DFT results

PBEsol run on As1 Cd2 Cl1 I2 Mg1 (Pm) finished: volume = 33.8 Å³/atom